Simulation summary

Mn₄MoTi₅ (space group P4/mmm) by r2SCAN -> Ti 3d orbital occupancy per atom 2.9, centroid of the occupied Ti 3d PDOS (E_F = 0) -1.60 eV, Mo 4d orbital occupancy per atom 5.6, centroid of the occupied Mo 4d PDOS (E_F = 0) -1.82 eV, Mn 3d orbital occupancy per atom 5.8, centroid of the occupied Mn 3d PDOS (E_F = 0) -2.27 eV
WPbO₄-III by r2SCAN -> O 2p orbital occupancy per atom 4.8, centroid of the occupied O 2p PDOS (E_VBM = 0) -2.61 eV
ZnCsSbTe₃ (space group Cmcm) by r2SCAN+rVV10 -> Sb 5p orbital occupancy per atom 2.7, Te 5s orbital occupancy per atom 1.9, centroid of the occupied Te 5s PDOS (E_F = 0) -10.90 eV, Te 5p orbital occupancy per atom 4.7, centroid of the occupied Te 5p PDOS (E_F = 0) -2.24 eV
Na2NiInF7 (space group Pnma) by r2SCAN+U -> F 2p orbital occupancy per atom 5.7, centroid of the occupied F 2p PDOS (E_VBM = 0) -2.68 eV